Calculated properties

Calculations on an O atom (bonded to 2 Ga and 1 Zn at 1.84 to 1.93 Å) in InGaZnO₄ in a low-density amorphous state at 5.24 g/cm³ (non-defective cell, melt-quench realization 1) with LAK on r2SCAN geometries (remark: such values missed their lab check; a learned potential made the glass) yield a ¹⁷O QCC (C_Q) of 4.15 MHz.

With r2SCAN with semicore states, we obtain for an O atom (bonded to 2 Ga and 2 Zn at 1.89 to 2.15 Å) in amorphous InGaZnO_x (In/Ga/Zn molar ratio 1/3/6) (non-defective cell, melt-quench realization 1) (remark: such values missed their lab check; a learned potential made the glass) a ¹⁷O QCC (C_Q) of -2.05 MHz.

With LAK + Landauer transport, we obtain for the hcp Ru(0001) / bcc Mo(001) junction (listed from the bottom up, matched at 5:3 surface cells, strained by up to 2.6%, each crystal's close-packed rows turned from the last one's by 14°) (remark: the same calculation in r2SCAN missed its lab check; an idealized interface; a lower structure may exist) an area-normalized resistance of 1.15 fΩ m², a mean reflection coefficient for electrons arriving from the bottom Ru layer of 68.9 %, a mean electron reflectivity seen from the upper Mo of 54.5 % and a Landauer G/A of 0.5381 ×10¹⁵ S/m².

Calculations on the As_Si–B_Si pair in α-quartz SiO₂ (charge +1, spin 1/2, about C1 symmetry, nucleus: O with 1 B at 1.45 Å and 1 Si at 1.65 Å, 2.2 Å from the atom with the most spin) with DD-PBE0 on HSE06 geometries (remark: HSE06, which gave the structure, may spread the hole too far) yield a ¹⁷O A_iso of -39.7 MHz, an anisotropic ¹⁷O hyperfine coupling constant b (A∥ = a + 2b) of -60.7 MHz, a ¹⁷O nuclear quadrupole coupling e²Qq/h of 8.24 MHz and a Voronoi atomic spin population ρ of 0.354 electrons.

With optB88-vdW//r2SCAN+rVV10, we obtain for the reaction [C3H4F3S]* + MoCl5 → Cl* + [C3H4F3S]MoCl4 at a full inhibitor layer of CF3C2H4SH (bound by CF3C2H4SH + OH* → C3H4SF3* + H2O; 2.7 per nm²) on a-Al₂O₃ slab with 7.2 surface OH per nm² (simulation cell cross-section 1.11 nm²) (remark: not checked against measurements; one patch of a glass that a learned potential made; the slab has a lower form) a reaction energy between isolated reactants and isolated products of -0.41 eV.

With RPBE ΔSCF on r2SCAN+rVV10 geometries, we obtain for a Cl atom (in ClMoO2; bonded to Mo) of the adsorbed product of the step MoO2Cl2 → MoO2Cl* + Cl* on bare (111)-oriented iridium surface (surface coverage 0.98 nm⁻²) (remark: not checked against measurements; the product may have lower forms) a Cl 2p3/2 binding energy shift relative to Cl bonded to Mo in gas-phase MoO₂Cl₂ (work function of the adsorbate-free surface added) of -2.58 eV.

With PBEsol (partly with r2SCAN force constants) + T-matrix and Boltzmann transport, we obtain for Ce_Mg in MgO (+2 charge state, 1 × 10²⁰ defects per cm³, excluding phonon scattering by free carriers) (remark: the same calculation in r2SCAN missed its lab check on dopants that give free carriers) an average mass-only phonon-defect scattering rate at 2 THz of 4.3 ns⁻¹, an average mass-only phonon-defect scattering rate at 3 THz of 86 ns⁻¹, an average mass-only phonon-defect scattering rate at 4 THz of 400 ns⁻¹, an average mass-only phonon-defect scattering rate at 6 THz of 55 ns⁻¹, an average mass-only phonon-defect scattering rate at 8 THz of 26 ns⁻¹ and an average mass-only phonon-defect scattering rate at 12 THz of 20 ns⁻¹.

Calculations on a free-standing 2.9 nm thick (100) film of CuAl2 in I4/mcm (29 atomic layers, both faces Al-terminated and cut 1.09 Å above the next Al layer) with PBEsol on rescaled r2SCAN geometries yield a DOS at E_F of 0.357 states/(eV atom).

With scalar-relativistic ωB97M-V, we obtain for an isolated pair of neutral Sr and Cs atoms (lowest electronic state found, relative to the separate atoms) (remark: not checked against measurements) an interaction energy at a separation of 3.75 Å of 0.271 eV, an interaction energy at a separation of 4 Å of 0.076 eV and an interaction energy at a separation of 4.4 Å of -0.073 eV.

Calculations on the gas-phase addition WO2Cl2 + HCHO → W(HCOO)(OH)Cl2 with CCSD(T)//ωB97X-D3(BJ) (remark: not checked against measurements; strong spin-orbit coupling is left out) yield an enthalpy of reaction at 298 K of 77.2 kJ mol⁻¹.

With HSE06 on r2SCAN geometries, we obtain for an O atom (bonded to 3 In and 1 Zn at 2.10 to 2.34 Å) in amorphous InGaZnO_x (In/Ga/Zn molar ratio 4/1/1) (non-defective cell, melt-quench realization 4) (remark: such values missed their lab check; a learned potential made the glass) a ¹⁷O QCC (C_Q) of -4.51 MHz.

With r2SCAN, we obtain for substitutional Rh on Al sites at the RhAl(110)/O-terminated α-quartz SiO₂(0001) coincidence interface (lowest-energy position, area per antisite 1.25 nm², commensurate at 10:6 surface cells, twist angle of 0°, in-plane strains of 0.9% and -1.1% in SiO₂) (remark: an idealized interface, with no sites tried inside the SiO2; the partner has distorted) a smallest Rh-O interatomic spacing involving the antisite atom of 2.04 Å, a nearest-neighbour Rh-Rh distance of the antisite atom of 2.60 Å, a smallest Rh-Al interatomic spacing involving the antisite atom of 2.79 Å, a net Bader charge of the antisite Rh of 0.06 e, a m_Rh,antisite (Hirshfeld) of 0.00 μB and an atomic volume of the Rh antisite from Voronoi tessellation of 13.5 Å3.

With PBEsol ΔSCF on r2SCAN+rVV10 geometries, we obtain for a Ru atom (bonded to 10 C) of intact adsorbed RuCp2 on hydroxylated (-111) face of monoclinic-phase HfO₂ bearing 2.3 terminal and 2.3 bridging OH groups per square nanometer (surface coverage 0.76 nm⁻²) (remark: not checked against measurements; less sure for a transition metal in a compound) a core-level Ru 3d5/2 binding-energy shift (relative to Ru bonded to 10 C in gaseous RuCp2) of -0.36 eV.

With r2SCAN, we obtain for SrTiO₃ in No. 221 (cubic perovskite-type, shear loading on the (110)[001] system, other σ_ij = 0) (remark: in r2SCAN the structure is unstable, or nearly so, even before it's strained) a strain energy at 1.4% shear strain of 0.9 meV/atom, a strain energy at 3.5% shear strain of 5.6 meV/atom, a strain energy at 7% shear strain of 22.3 meV/atom, a strain energy at 10.5% shear strain of 50.3 meV/atom, a strain energy at 14% shear strain of 89.4 meV/atom and a strain energy at 17.5% shear strain of 139.7 meV/atom.

With TASK, we obtain for defect complex of an oxygen vacancy and an added nitrogen atom near the a-SiO₂/a-InGaZnO₄ heterointerface (0.7 Å into the a-InGaZnO₄ from interface 2) (remark: one site in one model; shallow levels aren't counted) a most stable defect charge state with the Fermi energy at the amorphous InGaZnO₄ valence-band edge of 2 e and an equilibrium charge state at E_F = E_C in a-InGaZnO₄ of -1 e.

Calculations on the H_i–S_Cu defect pair in Cu in No. 225 (108-atom host supercell) with RPBE on rescaled r2SCAN geometries (remark: not checked against measurements; only an order of magnitude, with no vibrational entropy) yield a log₁₀ K_pair at 100 °C (dilute-limit equilibrium ratio of pair concentration to the product of isolated-solute concentrations, all per host atom) of 1.6 and a log₁₀ K_pair at 400 °C (dilute-limit equilibrium ratio of pair concentration to the product of isolated-solute concentrations, all per host atom) of 1.4.

Calculations on the reaction SiCl2(g) + Cl* → SiCl3* (insertion in a surface bond) at a surface Ge atom on Ge(001)-2x1:Cl (periodic surface cell, 2.56 nm²) with rev-vdW-DF2//r2SCAN+rVV10 (remark: not checked against measurements) yield a barrier height referenced to the adsorbed state of 0.11 eV, a transition state energy with respect to the isolated reactants of -0.14 eV, a reverse barrier of 1.66 eV and a ΔE‡_overall, largest rise from any state to a subsequent one of 0.11 eV.

With r2SCAN + T-matrix and Boltzmann transport, we obtain for Ru_Si in Si (neutral point defects, number density 1·10²⁰ cm⁻³) (remark: this method missed its lab check) a relative reduction in κ_ph (300 K) of 51 % and an additional thermal resistivity at 300 K of 6.4 m K/kW.

Calculations on an added fluorine atom in amorphous Ta₃₆Si₁₄N₅₀ (in one cell, at the highest saddle of the easiest endless path, with nearby atoms Si 2.05, Ta 2.23, Ta 2.23, N 2.27, Ta 2.57 Å away, without zero-point energy) with RPBE on rescaled r2SCAN geometries (remark: not checked against measurements; a cell of the glass isn't fully settled; for H in metallic glasses such barriers are mostly above the measured ones; a learned potential made the glass) yield a per-atom permeation barrier relative to gaseous F₂ of -0.83 eV and an activation energy for diffusion Q_d of 2.40 eV.

With PBEsol + Boltzmann transport with a constant mean free path, we obtain for Re₃As₇ in No. 229 (r2SCAN-relaxed structure) (remark: the same calculation in r2SCAN missed its lab check; the mean Hall coefficient's sign depends on the scattering that is assumed) a low-field ordinary Hall constant at 295 K (positive if hole-like) of -1.18 ×10⁻¹⁰ m³/C.

Calculations on gaseous GeH2(iPr) (name: dihydrido(isopropyl)germanium) with ωB97M-V//ωB97X-D3(BJ) yield a Ge 4p contribution to the orbital occupied by the extra electron at the optimized anion geometry of 66 %, a Ge 4s contribution to the orbital occupied by the extra electron at the optimized anion geometry of 17 %, a H 1s contribution to the orbital occupied by the extra electron at the optimized anion geometry of 8 %, a C 2p contribution to the orbital occupied by the extra electron at the optimized anion geometry of 7 % and an excess-electron orbital RMS radius (optimised anion) of 1.9 Å.

With r2SCAN+rVV10 on r2SCAN geometries, we obtain for cleavage along a (0001) plane doped with Ti at Ru sites in Ru in No. 194 (3.95 Ti atoms/nm² (1 per 4 primitive surface cells), charge-neutral supercell, cleaved between atomic layers 2.13 Å apart) (remark: the same calculation in r2SCAN missed its lab check) a change in relaxed cleavage energy per titanium atom (energy of segregation from the crystal to the cleaved surface, negative means embrittlement) of -0.26 eV and a relaxed (W_sep − W_sep,pure)/W_sep,pure of -2.5 %.

Calculations on the aqueous cleavage of the Si-C bond of Si(OH)3-C2H5 (a cluster model of a low-k film, as made or after a plasma) by water (3 further explicit waters, in pure water, dissociative path) with DLPNO-CCSD(T)/CBS//B3LYP-D4 plus ωB97M-V/SMD solvation (remark: this method missed its lab check) yield a ΔG of the reactant complex vs. separated reactants (25 °C) of 16.5 kJ mol⁻¹, a Gibbs energy of the first transition state relative to the separated reactants (Si-C breaks and 3 H transfers, 25 °C) of 217.8 kJ/mol, a Gibbs free energy of the intermediate (bond cleaved, nothing in its place) relative to the separated reactants at 25 °C of 124.5 kJ mol⁻¹ and a Gibbs energy ΔG of the post-reactive complex relative to the reactants at infinite separation (25 °C) of -76.5 kJ mol⁻¹.

Calculations on the gas-phase reaction InMe2Cl + NH3 → InMeCl(NH2) + CH4 with ωB97M-V//PBE0-D3(BJ) (remark: not checked against measurements) yield a reaction enthalpy at 298 K of -29.8 kJ mol⁻¹, a G(products) − G(reactants) at 298 K and 1 bar of -29 kJ mol⁻¹, a G(products) − G(reactants) at 500 K and 1 bar of -29 kJ mol⁻¹ and a G(products) − G(reactants) at 700 K and 1 bar of -29 kJ mol⁻¹.

With transition-state theory on r2SCAN+rVV10, we obtain for the reaction N-H* + HfCp2Cl2 → N-Hf(C5H5)2Cl* + HCl (HfCp2Cl2 = dichlorobis(cyclopentadienyl)hafnium) on amorphous Si₃N₄, surface groups: 4.3 NH₂/nm² + 4.3 NH/nm² (at a gas pressure of 10 Pa, in a 1.16 nm² simulation cell) (remark: not checked against measurements; its edge-sharing tetrahedra may be unusually reactive; one patch of a glass that a learned potential made; the adsorbed by-product has given its proton to another atom; the slab has a lower form) an E_a for desorption of the gaseous product (Arrhenius, 250 °C) of 1.16 eV, a log10 of the product desorption prefactor in s⁻¹ (250 °C) of 16.6 and a log10 k_des (k_des in s⁻¹) for the gaseous product at 250 °C of 5.4.

With r2SCAN, we obtain for GaN in the flat-layer P6_3/mmc-type hexagonal structure (planarity imposed), 16.7% of cation sites occupied by Gd (epitaxially strained to the (0001) plane of the wurtzite phase at +1% biaxial strain, single Ga₄₀Gd₈N₄₈ SQS) (remark: not checked against measurements) an a-axis lattice parameter of 3.331 Å and a c-axis length of 5.138 Å.

With r2SCAN+rVV10, we obtain for a single Ti atom on unsupported monolayer hexagonal BN with one B vacancy at 2% equibiaxial tensile strain (remark: not checked against measurements; leaving the opening costs more) a penetration barrier through the sheet from the landing site of 1.04 eV.

With rev-vdW-DF2, we obtain for CH3NH2 adsorbed on Al-terminated RuAl(100) (remark: the program warned about an electronic state) a shortest interfacial N–Al bond, adsorbate N to surface Al of 2.09 Å, a C–H bond distance in the adsorbate of 1.10 Å, a C–N bond distance in the adsorbate of 1.48 Å and a N–H bond distance in the adsorbate of 1.03 Å.

Calculations on the gas-phase reaction MoO2Br2 + SiH(OSiH3)3 → Mo(OSi(OSiH3)3)(OH)Br2 (second reactant: a molecular model of a hydride; surface modeled: silica) with PW6B95-D3(BJ)//ωB97X-D3(BJ) (remark: not checked against measurements) yield a Δ‡H at 298 K (singlet PES, referenced to separated reactants) of 164.2 kJ mol⁻¹.

With ωB97M-V//ωB97X-D3(BJ), we obtain for the neutral loss of H from rearranged gaseous VH₂⁺ yielding the fragment ion VH⁺ (remark: not checked against measurements) a dissociation energy (T = 0 K) of 2.66 eV.

Calculations on the overall reaction Ta(CH₃O)₅ (g) + 5 AlI₃ (g) → Ta (s) + 5 Al(CH₃O)I₂ (g) + 5/2 I2 (g) with CCSD(T) with measured sublimation enthalpies yield a reaction enthalpy ΔH at T = 298 K of 4.77 eV.

With DD-r2SCAN, we obtain for V_O in ordered Hf₀.₅Zr₀.₅O₂ in No. 7 (at an O site coordinated by 2 Hf and 1 Zr (mean distance 2.11 Å), magnetic moment 0 μB in charge state +2 and 1 μB in charge state +1) (remark: the host also self-traps holes; such values missed their lab check) a vertical transition energy for radiative hole capture, initial charge state +1 of 2.89 eV and a vertical photoionisation energy for hole release from charge state +2 of 5.31 eV.